Relaxed structures from a DFT study of an O vacancy near the interface of SiO2 on GaN(1-100)

They can include metastable forms and reference structures, such as a clean host or a free molecule. Learned potentials proposed many of the starting structures, and made any amorphous part.

A periodic cell (Ga80H4N80O69Si35, charge +2), relaxed in r2SCAN:
268
Lattice="12.7344 0 0 0 10.3688 0 -0.7418 0.9081 25.2844" pbc="T T T"
N 10.887 4.715 0.392
Ga 10.906 2.738 0.567
N 4.568 4.853 0.638
Ga 10.94 7.95 0.649
Ga 1.396 8.054 0.579
N 10.857 9.899 0.63
N 1.465 10.047 0.604
Ga 1.403 2.812 0.694
N 7.703 4.618 0.692
N 1.396 4.761 0.67
Ga 7.731 8.032 0.737
Ga 4.587 2.896 0.806
Ga 4.541 8.074 0.809
N 4.622 10.025 0.837
Ga 7.73 2.708 0.939
N 7.697 9.99 0.91
Ga 12.523 0.248 1.488
Ga 9.336 5.362 1.529
Ga 12.478 5.432 1.456
N 12.504 2.198 1.568
Ga 2.963 5.492 1.599
N 9.342 7.316 1.621
N 12.554 7.385 1.579
Ga 9.358 0.222 1.712
Ga 2.983 0.29 1.696
N 2.981 2.241 1.691
N 9.408 2.163 1.716
Ga 6.165 5.428 1.654
N 2.914 7.433 1.675
N 6.156 7.375 1.692
Ga 6.144 0.277 1.842
N 6.113 2.212 1.837
N 12.503 4.792 3.343
Ga 12.507 2.83 3.408
N 2.969 4.816 3.441
N 9.346 4.78 3.412
Ga 12.535 8.012 3.415
N 12.528 9.976 3.372
Ga 9.373 2.828 3.514
Ga 2.964 2.862 3.507
N 6.151 4.806 3.499
Ga 2.935 8.031 3.503
Ga 6.154 8.006 3.536
Ga 9.351 7.978 3.469
N 9.352 9.933 3.521
N 2.966 9.987 3.508
Ga 6.15 2.86 3.612
N 6.149 9.952 3.618
Ga 1.347 5.432 4.338
Ga 10.946 5.421 4.34
Ga 10.967 0.228 4.375
Ga 1.35 0.255 4.37
N 1.353 2.209 4.38
N 7.777 2.19 4.447
N 10.961 2.183 4.408
Ga 4.544 5.445 4.404
Ga 7.771 5.423 4.389
N 1.353 7.383 4.415
N 4.537 7.391 4.428
N 7.763 7.369 4.419
N 10.958 7.371 4.382
Ga 7.774 0.234 4.451
Ga 4.537 0.254 4.46
N 4.537 2.205 4.462
Ga 1.359 2.838 6.219
Ga 10.938 2.831 6.235
N 1.362 4.792 6.195
N 4.558 4.796 6.245
N 7.761 4.785 6.234
N 10.935 4.785 6.197
Ga 10.954 8.007 6.231
N 1.368 9.973 6.217
N 10.951 9.96 6.222
Ga 4.553 2.845 6.28
Ga 7.767 2.833 6.273
Ga 1.368 8.017 6.251
Ga 4.546 8.017 6.274
Ga 7.759 8.008 6.263
N 4.547 9.966 6.282
N 7.758 9.959 6.277
N 2.948 2.193 7.149
Ga 2.948 5.43 7.141
Ga 12.515 5.423 7.147
N 6.162 2.192 7.167
N 9.356 2.188 7.181
N 12.518 2.188 7.156
Ga 6.165 5.424 7.157
Ga 9.357 5.417 7.155
N -0.202 7.375 7.201
N 2.952 7.383 7.203
N 6.15 7.375 7.17
N 9.365 7.368 7.154
Ga -0.207 10.605 7.154
Ga 2.946 10.611 7.16
Ga 6.153 10.608 7.163
Ga 9.365 10.604 7.155
Ga -0.23 2.832 8.983
Ga 2.958 2.835 8.974
Ga 6.168 2.835 9.001
Ga 9.34 2.827 9.023
N -0.223 4.785 8.993
N 2.954 4.789 8.978
N 6.17 4.785 8.998
N 9.351 4.775 8.999
Ga 6.148 8.004 9.015
Ga 9.371 8.005 8.989
N -0.204 9.955 8.992
N 2.96 9.961 8.997
N 6.148 9.955 8.99
N 9.353 9.96 8.984
Ga -0.182 8.005 9.056
Ga 2.959 8.013 9.062
N 1.367 2.168 9.862
N 4.562 2.176 9.871
N 10.93 2.188 9.937
Ga 1.366 5.444 9.914
Ga 4.559 5.429 9.888
Ga 7.77 5.394 9.948
N 7.768 7.346 9.867
N 10.952 7.354 9.948
Ga 1.377 10.58 9.925
Ga 4.556 10.591 9.902
Ga 7.746 10.613 9.881
Ga 10.941 10.599 9.906
N 7.74 2.198 9.955
Ga 10.927 5.401 9.958
N 4.554 7.38 9.984
N 1.401 7.39 10.076
Ga 1.362 2.861 11.646
Ga 4.554 2.835 11.676
N 1.358 4.817 11.725
N 4.562 4.789 11.695
Ga 7.786 8.008 11.661
N 4.539 9.938 11.733
N 10.944 9.932 11.714
N 7.732 9.956 11.677
Ga 7.712 2.819 11.822
Ga 10.93 2.835 11.778
N 7.784 4.759 11.808
N 10.904 4.781 11.81
Ga 10.959 7.981 11.773
N 1.39 9.915 11.761
Ga 4.586 7.996 11.854
Ga 1.416 7.987 12.013
N 2.942 2.204 12.522
N -0.176 2.132 12.607
N 9.333 2.128 12.645
N 6.258 7.314 12.627
Ga 9.333 10.565 12.606
N 6.085 2.121 12.726
Ga 2.98 5.393 12.67
Ga 6.151 5.354 12.682
N 9.334 7.39 12.666
Ga -0.218 10.542 12.675
Ga 6.154 10.534 12.668
Ga 2.965 10.615 12.668
Ga -0.218 5.346 12.768
Ga 9.342 5.406 12.839
N -0.233 7.307 12.899
N 3.106 7.353 13.102
H 9.368 2.41 13.627
Si 2.868 2.837 14.18
O 2.851 4.423 14.167
O 5.99 4.372 14.209
O 6.116 9.535 14.191
O -0.227 9.622 14.246
O 9.197 9.749 14.201
H 2.919 10.223 14.171
Si -0.01 2.72 14.26
Si 5.753 2.796 14.347
O -0.215 4.307 14.265
Si 6.394 7.962 14.272
Si 9.247 8.152 14.275
Si 12.179 8.076 14.499
O 9.426 4.935 14.604
O 1.474 2.252 14.772
O 4.255 2.322 14.823
Si 3.635 7.484 14.879
O 7.85 7.586 14.905
O 10.645 7.717 14.95
O 11.552 1.883 15.01
O 5.217 7.105 14.971
O 6.668 2.066 15.431
O 3.638 8.964 15.614
O 0.281 7.447 15.714
O 2.892 6.446 15.856
Si 9.348 4.629 16.188
Si 11.278 2.169 16.583
O 7.943 3.954 16.572
O 10.429 3.517 16.665
Si 7.192 2.58 16.872
O 0.008 2.457 17.182
O 9.505 5.869 17.216
Si 3.874 9.261 17.227
O 8.012 1.27 17.345
Si 0.167 7.637 17.333
O 10.586 0.919 17.366
Si 2.854 6.479 17.491
O 0.354 9.227 17.606
O 2.74 10.36 17.586
O 1.32 6.685 17.943
O 3.704 7.795 17.913
O 5.259 9.792 17.904
O 6.136 2.964 18.013
O 11.532 7.213 18.017
O 3.472 5.184 18.221
Si 9.242 0.894 18.296
Si 10.098 6.678 18.475
Si 1.425 10.049 18.489
Si 0.411 2.512 18.741
O 9.102 7.934 18.742
O 1.592 3.548 18.928
O 0.832 1.012 19.162
Si 3.027 4.088 19.341
O 9.362 2.089 19.395
Si 5.653 2.631 19.513
O 4.064 2.868 19.452
Si 5.641 9.944 19.501
O 11.87 3.051 19.563
O 1.886 9.046 19.638
Si 8.681 9.25 19.563
O 7.067 9.188 19.798
O 5.973 1.104 19.863
O 10.283 5.881 19.887
Si 10.6 2.495 20.373
O 4.391 9.507 20.455
O 6.384 3.492 20.681
O 2.955 4.71 20.826
Si 2.952 8.809 20.804
O 3.242 7.248 20.918
O 9.557 9.361 20.942
O 11.086 1.124 21.046
O 8.072 5.471 21.123
Si 9.679 5.24 21.25
O 5.365 5.816 21.236
O 10.047 3.663 21.328
Si 6.632 4.846 21.52
Si 3.769 5.889 21.539
O -0.616 9.069 21.717
Si 10.82 10.054 21.725
O 2.116 9.25 22.113
O 10.289 5.85 22.657
Si 0.632 9.341 22.761
O 6.698 4.701 23.146
O 3.416 5.809 23.131
O 0.312 10.91 23.127
O 10.504 10.42 23.261
O 8.205 11.031 23.831
O 2.63 0.915 23.859
O 5.428 11.076 23.895
O 8.244 6.659 23.967
Si 9.855 6.503 24.082
O 5.61 6.833 24.123
O 0.582 8.459 24.117
Si 6.884 5.868 24.241
Si 9.748 1.034 24.26
Si 1.098 1.32 24.269
O 10.09 2.601 24.338
O 0.792 2.883 24.374
Si 4.016 6.639 24.368
O 10.442 7.951 24.368
Si 6.859 1.179 24.542
Si 4.034 1.316 24.507
O 3.47 8.126 24.526
H 7.029 8.723 24.496
O 4.098 2.912 24.554
O 6.965 2.752 24.659
H 0.694 5.995 24.983

A periodic cell (Ga80H4N80O69Si35, charge +2), relaxed in HSE06:
268
Lattice="12.7344 0 0 0 10.3688 0 -0.7418 0.9081 25.2844" pbc="T T T"
N 10.89 4.737 0.419
Ga 10.897 2.751 0.598
N 4.574 4.847 0.637
Ga 1.384 8.062 0.605
N 10.838 9.916 0.636
N 1.448 10.054 0.595
Ga 1.397 2.814 0.696
N 7.714 4.624 0.692
N 1.391 4.764 0.676
Ga 7.725 8.03 0.705
Ga 10.921 7.965 0.682
Ga 4.585 2.886 0.806
Ga 4.545 8.067 0.805
N 4.609 10.022 0.821
Ga 7.721 2.706 0.944
N 7.685 10 0.899
Ga 12.511 0.258 1.502
Ga 12.486 5.442 1.487
N 12.499 2.207 1.569
Ga 9.33 5.38 1.562
Ga 2.964 5.49 1.603
N 9.331 7.328 1.629
N 12.544 7.395 1.585
Ga 9.331 0.228 1.727
Ga 2.977 0.291 1.693
N 2.973 2.241 1.681
N 9.396 2.172 1.717
Ga 6.166 5.433 1.663
N 2.911 7.433 1.662
N 6.15 7.376 1.685
Ga 6.133 0.276 1.837
N 6.105 2.215 1.83
Ga 12.506 2.83 3.416
N 2.97 4.815 3.435
N 9.345 4.78 3.419
N 12.503 4.794 3.351
Ga 12.531 8.015 3.429
N 12.523 9.979 3.369
Ga 9.367 2.827 3.52
Ga 2.964 2.858 3.503
N 6.153 4.804 3.494
Ga 2.938 8.029 3.499
Ga 6.153 8.002 3.526
Ga 9.344 7.978 3.473
N 9.347 9.936 3.519
N 2.961 9.985 3.494
Ga 6.145 2.854 3.607
N 6.144 9.951 3.604
Ga 1.352 5.431 4.342
Ga 10.944 5.423 4.348
Ga 10.959 0.227 4.377
Ga 1.35 0.252 4.368
N 1.352 2.208 4.372
N 7.772 2.188 4.441
N 10.957 2.183 4.403
Ga 4.546 5.443 4.402
Ga 7.766 5.423 4.394
N 1.354 7.382 4.408
N 4.535 7.388 4.42
N 7.758 7.367 4.419
N 10.954 7.373 4.384
Ga 4.536 0.247 4.455
Ga 7.764 0.229 4.451
N 4.534 2.202 4.452
Ga 1.363 2.832 6.21
Ga 10.941 2.825 6.229
N 1.366 4.788 6.192
N 4.562 4.791 6.238
N 7.763 4.78 6.232
N 10.939 4.782 6.198
Ga 1.373 8.014 6.245
Ga 10.956 8.004 6.228
N 1.369 9.969 6.207
N 10.951 9.958 6.217
Ga 4.554 2.837 6.266
Ga 7.767 2.825 6.264
Ga 4.547 8.012 6.263
Ga 7.758 8.005 6.255
N 4.547 9.962 6.27
N 7.759 9.956 6.271
N 2.951 2.188 7.136
N 12.52 2.185 7.146
Ga 2.954 5.426 7.133
Ga 6.167 5.419 7.148
Ga 9.359 5.413 7.147
Ga 12.52 5.42 7.141
Ga -0.205 10.598 7.146
Ga 9.364 10.597 7.146
N 6.163 2.187 7.157
N 9.358 2.184 7.173
N -0.198 7.372 7.197
N 2.954 7.377 7.198
N 6.149 7.369 7.166
N 9.367 7.364 7.151
Ga 2.95 10.602 7.153
Ga 6.152 10.598 7.156
Ga 2.967 2.826 8.95
Ga -0.218 2.825 8.964
Ga 6.17 2.826 8.979
Ga 9.347 2.82 9.004
N -0.216 4.782 8.991
N 2.962 4.784 8.971
N 6.178 4.78 8.995
N 9.359 4.77 8.996
Ga -0.176 8.005 9.043
Ga 2.965 8.013 9.046
Ga 6.15 8.002 8.999
Ga 9.374 8.003 8.975
N -0.2 9.953 8.982
N 2.963 9.958 8.986
N 6.151 9.952 8.983
N 9.358 9.958 8.981
N 1.376 2.165 9.845
N 4.569 2.17 9.856
N 7.746 2.193 9.941
N 10.94 2.186 9.926
Ga 1.377 5.444 9.894
Ga 4.566 5.426 9.869
Ga 7.777 5.391 9.927
Ga 10.933 5.4 9.938
N 7.773 7.342 9.861
N 10.957 7.352 9.944
Ga 1.385 10.569 9.916
Ga 4.556 10.578 9.896
Ga 7.746 10.604 9.863
Ga 10.95 10.594 9.889
N 4.557 7.375 9.979
N 1.407 7.387 10.072
Ga 4.557 2.83 11.641
Ga 1.396 2.862 11.605
Ga 7.787 8.008 11.64
Ga 10.945 2.831 11.746
N 1.371 4.823 11.714
N 4.575 4.786 11.682
N 1.395 9.92 11.749
N 4.541 9.942 11.726
N 10.953 9.936 11.71
N 7.737 9.954 11.67
Ga 7.725 2.812 11.787
N 7.802 4.755 11.807
N 10.913 4.78 11.812
Ga 4.591 8.007 11.832
Ga 10.962 7.989 11.752
Ga 1.424 8.001 11.982
N 2.957 2.218 12.512
N -0.151 2.137 12.586
N 9.348 2.126 12.624
Ga 2.996 5.396 12.645
Ga 6.158 5.358 12.646
N 6.267 7.315 12.616
Ga 6.146 10.517 12.647
Ga 9.336 10.56 12.577
N 6.101 2.117 12.703
Ga -0.2 5.366 12.726
N 9.338 7.382 12.665
Ga -0.195 10.525 12.66
Ga 2.969 10.601 12.702
Ga 9.353 5.401 12.811
N -0.231 7.319 12.89
N 3.122 7.352 13.101
H 9.369 2.412 13.601
Si 2.905 2.852 14.145
Si 0.072 2.776 14.178
O -0.205 4.34 14.249
O 2.889 4.435 14.152
O 6.034 4.378 14.189
O 6.143 9.528 14.19
O 9.209 9.754 14.19
H 2.872 10.294 14.191
Si 5.758 2.812 14.281
Si 6.403 7.955 14.25
Si 9.245 8.162 14.251
O -0.265 9.621 14.26
Si 12.159 8.07 14.477
O 9.459 4.857 14.65
O 1.508 2.305 14.779
O 4.284 2.345 14.811
Si 3.659 7.47 14.856
O 7.86 7.58 14.902
O 10.626 7.708 14.949
O 11.658 1.944 15.006
O 5.239 7.086 14.961
O 6.673 2.121 15.415
O 0.222 7.397 15.709
O 3.685 8.913 15.657
O 2.899 6.438 15.84
Si 9.254 4.631 16.197
Si 11.488 2.147 16.547
O 7.818 4.099 16.663
Si 7.044 2.696 16.846
O 10.132 3.193 16.765
Si 3.905 9.172 17.245
O 0.013 2.737 17.287
O 9.686 5.702 17.315
Si 0.171 7.595 17.313
O 10.718 1.007 17.426
O 8.057 1.519 17.378
Si 2.848 6.422 17.461
O 0.423 9.172 17.563
O 2.811 10.304 17.644
Si 9.482 1.97 17.842
O 1.298 6.603 17.909
O 5.999 2.968 18.009
O 3.682 7.726 17.952
O 5.293 9.684 17.964
O 11.525 7.284 18.09
O 3.475 5.114 18.172
Si 1.466 9.978 18.479
Si 10.198 6.563 18.575
Si 0.48 2.505 18.836
O 9.018 7.702 18.917
O 0.801 0.954 19.047
O 1.714 3.44 19.038
O 9.471 2.509 19.318
Si 3.097 4.118 19.398
Si 5.571 9.958 19.544
Si 5.72 2.635 19.57
O 4.157 2.943 19.69
O 1.872 8.994 19.665
O 6.076 1.084 19.816
O 12.023 2.988 19.797
O 10.42 5.786 19.974
Si 8.444 8.641 20.032
O 6.94 9.05 19.959
Si 10.642 2.524 20.462
O 4.299 9.692 20.49
O 6.593 3.468 20.65
O 2.92 4.89 20.786
O 10.796 0.995 20.896
Si 2.934 8.852 20.857
O 3.477 7.373 21.012
O 8.166 5.507 21.128
O 9.439 9.192 21.099
O 5.422 5.721 21.204
Si 9.764 5.211 21.364
O 10.119 3.633 21.489
Si 6.726 4.821 21.534
Si 3.842 5.935 21.57
O 12.053 9.077 21.731
Si 10.748 10.022 21.784
O 2.043 9.246 22.121
O 10.357 5.876 22.719
Si 0.575 9.358 22.792
O 6.792 4.687 23.137
O 3.446 5.796 23.13
O 0.281 10.936 23.108
O 10.478 10.488 23.268
O 2.603 0.917 23.845
O 8.184 11.064 23.819
O 8.267 6.639 23.939
O 5.406 11.091 23.878
Si 9.87 6.523 24.149
O 5.62 6.778 24.075
O 0.534 8.481 24.129
Si 9.706 1.072 24.301
Si 1.078 1.327 24.274
Si 6.912 5.859 24.257
O 10.057 2.631 24.354
O 0.766 2.885 24.366
Si 4.035 6.623 24.384
O 10.412 7.991 24.375
Si 6.832 1.187 24.55
Si 4.01 1.318 24.504
O 4.058 2.911 24.541
O 3.497 8.11 24.513
H 7.001 8.729 24.473
O 6.923 2.759 24.658
H 0.683 6.001 24.994

A periodic cell (Ga80H4N80O69Si35, charge +1, net moment 1 μB), relaxed in HSE06:
268
Lattice="12.7344 0 0 0 10.3688 0 -0.7418 0.9081 25.2844" pbc="T T T"
N 10.89 4.716 0.403
Ga 10.902 2.736 0.589
N 4.57 4.843 0.646
Ga 1.396 8.05 0.609
N 10.849 9.901 0.64
N 1.461 10.043 0.612
Ga 1.402 2.805 0.703
N 7.708 4.616 0.698
N 1.395 4.755 0.68
Ga 10.928 7.947 0.668
Ga 7.73 8.024 0.705
Ga 4.59 2.884 0.817
Ga 4.551 8.063 0.816
N 4.62 10.018 0.834
Ga 7.727 2.701 0.946
N 7.694 9.994 0.905
Ga 12.518 0.246 1.506
Ga 9.333 5.369 1.549
Ga 12.482 5.43 1.476
N 12.503 2.196 1.573
Ga 2.965 5.484 1.612
N 9.338 7.318 1.627
N 12.55 7.384 1.585
Ga 9.343 0.219 1.726
Ga 2.987 0.285 1.705
N 2.979 2.235 1.691
N 9.404 2.164 1.719
Ga 6.167 5.429 1.665
N 2.917 7.427 1.677
N 6.157 7.372 1.694
Ga 6.145 0.271 1.845
N 6.112 2.21 1.838
N 12.504 4.788 3.35
Ga 12.508 2.825 3.419
N 2.971 4.81 3.444
N 9.348 4.776 3.416
Ga 12.533 8.007 3.428
N 12.527 9.973 3.375
Ga 9.372 2.822 3.521
Ga 2.967 2.854 3.513
N 6.154 4.801 3.499
Ga 2.942 8.025 3.51
Ga 6.158 7.998 3.533
Ga 9.349 7.971 3.471
N 9.352 9.93 3.523
N 2.967 9.982 3.506
Ga 6.15 2.851 3.614
N 6.149 9.948 3.613
Ga 1.351 5.427 4.346
Ga 10.945 5.418 4.348
Ga 1.353 0.248 4.375
Ga 10.962 0.221 4.382
N 1.354 2.204 4.379
N 7.777 2.185 4.447
N 10.96 2.179 4.409
Ga 4.548 5.44 4.41
Ga 7.769 5.419 4.396
N 1.355 7.378 4.414
N 4.54 7.385 4.429
N 7.764 7.364 4.423
N 10.957 7.368 4.386
Ga 4.542 0.245 4.465
Ga 7.77 0.225 4.456
N 4.538 2.2 4.461
Ga 1.364 2.83 6.22
Ga 10.942 2.824 6.236
N 1.366 4.786 6.197
N 4.562 4.789 6.245
N 7.764 4.779 6.235
N 10.939 4.78 6.2
Ga 10.958 8.002 6.232
N 1.371 9.968 6.214
N 10.953 9.956 6.221
Ga 4.555 2.836 6.278
Ga 7.768 2.824 6.272
Ga 1.373 8.012 6.252
Ga 4.55 8.011 6.272
Ga 7.76 8.003 6.261
N 4.55 9.961 6.278
N 7.761 9.954 6.276
N 2.952 2.188 7.147
Ga 2.954 5.424 7.143
Ga 12.519 5.419 7.148
N 6.165 2.187 7.166
N 9.358 2.184 7.18
N 12.521 2.184 7.153
Ga 6.168 5.418 7.157
Ga 9.359 5.412 7.155
N -0.197 7.37 7.201
N 2.955 7.377 7.203
N 6.152 7.369 7.172
N 9.368 7.364 7.155
Ga -0.204 10.597 7.153
Ga 2.951 10.602 7.162
Ga 6.154 10.598 7.165
Ga 9.365 10.596 7.154
Ga -0.22 2.825 8.976
Ga 2.965 2.826 8.967
Ga 6.169 2.827 8.993
Ga 9.345 2.821 9.016
N -0.217 4.783 8.993
N 2.962 4.784 8.978
N 6.175 4.781 8.999
N 9.356 4.772 8.999
Ga 6.151 8.002 9.009
Ga 9.375 8.003 8.983
N -0.2 9.954 8.986
N 2.963 9.959 8.991
N 6.151 9.953 8.989
N 9.356 9.959 8.985
Ga -0.176 8.005 9.05
Ga 2.964 8.013 9.056
N 1.373 2.168 9.858
N 4.569 2.173 9.87
N 10.937 2.188 9.932
Ga 1.375 5.442 9.907
Ga 4.565 5.426 9.884
Ga 7.774 5.391 9.94
Ga 10.932 5.4 9.949
N 7.773 7.344 9.866
N 10.958 7.353 9.946
Ga 1.384 10.571 9.924
Ga 4.556 10.58 9.907
Ga 7.745 10.607 9.874
Ga 10.948 10.596 9.896
N 7.744 2.196 9.952
N 4.557 7.376 9.985
N 1.407 7.387 10.074
Ga 1.382 2.861 11.631
Ga 7.788 8.012 11.649
Ga 4.556 2.831 11.666
N 1.368 4.823 11.721
N 4.572 4.788 11.694
N 1.393 9.921 11.748
N 4.54 9.942 11.731
N 10.95 9.937 11.71
N 7.735 9.958 11.677
Ga 7.719 2.816 11.808
Ga 10.94 2.835 11.761
N 7.794 4.759 11.807
N 10.909 4.783 11.809
Ga 4.591 8.007 11.844
Ga 10.965 7.99 11.76
Ga 1.422 8.002 11.993
N 2.952 2.217 12.521
N -0.164 2.138 12.598
N 9.343 2.127 12.632
N 6.267 7.315 12.621
Ga 9.337 10.563 12.589
N 6.096 2.12 12.725
Ga -0.206 5.356 12.744
Ga 2.99 5.393 12.662
Ga 6.157 5.353 12.668
N 9.34 7.394 12.66
Ga -0.199 10.538 12.66
Ga 6.144 10.525 12.657
Ga 2.964 10.604 12.707
Ga 9.348 5.41 12.825
N -0.228 7.317 12.891
N 3.12 7.353 13.106
H 9.378 2.409 13.61
Si 0.02 2.748 14.223
Si 2.885 2.844 14.162
O 2.875 4.43 14.165
O 6.023 4.372 14.205
O 6.134 9.531 14.191
O -0.253 9.63 14.245
O 9.209 9.752 14.194
H 2.866 10.285 14.191
Si 5.759 2.804 14.324
O -0.207 4.326 14.252
Si 6.404 7.96 14.255
Si 9.252 8.158 14.256
Si 12.173 8.084 14.477
O 9.42 4.951 14.618
O 1.486 2.286 14.771
O 4.271 2.342 14.823
Si 3.658 7.482 14.867
O 7.86 7.594 14.899
O 10.643 7.72 14.944
O 11.579 1.93 15.006
O 5.237 7.094 14.962
O 6.67 2.09 15.438
O 0.265 7.452 15.706
O 3.679 8.93 15.65
O 2.909 6.447 15.852
Si 9.347 4.656 16.188
Si 11.33 2.242 16.556
O 7.955 3.972 16.615
O 10.425 3.543 16.692
Si 7.162 2.62 16.864
O 0.038 2.513 17.191
O 9.504 5.879 17.245
Si 3.892 9.212 17.239
O 10.624 0.978 17.345
Si 0.175 7.631 17.314
O 8.002 1.304 17.367
Si 2.855 6.462 17.476
O 0.379 9.211 17.614
O 2.776 10.327 17.621
O 1.315 6.664 17.92
O 3.699 7.763 17.949
O 5.274 9.74 17.942
O 6.127 2.977 18.025
O 11.54 7.232 18.029
Si 9.293 1.055 18.224
O 3.458 5.158 18.206
Si 10.126 6.671 18.489
Si 1.449 10.026 18.496
Si 0.433 2.505 18.748
O 9.117 7.945 18.771
O 1.607 3.527 18.99
O 0.835 0.997 19.134
Si 3.037 4.1 19.361
O 9.382 2.048 19.464
Si 5.666 2.646 19.531
O 4.084 2.891 19.499
Si 5.608 9.959 19.526
O 11.878 3.034 19.558
O 1.887 9.042 19.668
Si 8.635 9.12 19.708
O 5.985 1.11 19.85
O 10.295 5.906 19.912
O 7.053 9.198 19.856
Si 10.645 2.497 20.42
O 4.377 9.549 20.491
O 6.431 3.486 20.683
O 2.952 4.751 20.826
Si 2.951 8.814 20.838
O 3.305 7.273 20.948
O 9.573 9.418 20.958
O 11.133 1.131 21.077
O 8.09 5.472 21.118
O 5.379 5.786 21.238
O 10.073 3.677 21.329
Si 9.695 5.255 21.279
Si 6.655 4.838 21.538
Si 3.789 5.897 21.565
O -0.617 9.061 21.747
Si 10.861 10.08 21.782
O 2.109 9.238 22.135
O 10.303 5.857 22.673
Si 0.636 9.329 22.8
O 6.733 4.69 23.147
O 3.416 5.802 23.14
O 0.311 10.897 23.142
O 10.491 10.439 23.285
O 8.2 11.051 23.828
O 2.621 0.916 23.862
O 5.42 11.087 23.892
O 8.253 6.632 23.955
Si 9.859 6.5 24.114
O 5.607 6.79 24.105
O 0.583 8.449 24.14
Si 9.728 1.047 24.295
Si 1.094 1.313 24.29
O 10.081 2.608 24.349
Si 6.893 5.857 24.258
O 0.776 2.871 24.378
Si 4.021 6.622 24.388
O 10.427 7.954 24.374
Si 4.027 1.315 24.516
O 3.486 8.109 24.53
H 7.004 8.73 24.474
Si 6.85 1.181 24.553
O 4.076 2.908 24.555
O 6.947 2.753 24.661
H 0.692 5.993 24.998
